Computed values

formula; symmetry; functional; energy spacing of the two uppermost valence bands [eV]
Li2(OH)Cl; No. 62; DFT-r2SCAN; 0.00
Ag2AlAsS4; P1; DFT-r2SCAN; 0.26
RbVO2(IO3)2; No. 2; DFT-r2SCAN; 0.03
K2ZnCl4; No. 62; r²SCAN+rVV10; 0.00
Tl2AlF5; No. 63; DFT-r2SCAN; 0.18
SrAl2O4; No. 62; DFT-r2SCAN; 0.06
C10H20N2NiS4; No. 14; r²SCAN+rVV10; 0.00
rock salt MgS; No. 225; DFT-r2SCAN; 0.00
Na3SmSc2Te6; C2/m; r²SCAN+rVV10; 0.00
ordered Ta0.25Nb0.75VO5; No. 6; DFT-r2SCAN; 0.01
Cs2K2CdSb2; No. 166; r²SCAN+rVV10; 0.18
Fr5RbF6; No. 12; DFT-r2SCAN; 0.01
Ga2SnBr6; R3; r²SCAN+rVV10; 1.04
CdInPS; No. 160; r²SCAN+rVV10; 0.00
C9H6N2O5; No. 2; r²SCAN+rVV10; 0.00
alpha-BeI2; No. 72; r²SCAN+rVV10; 0.00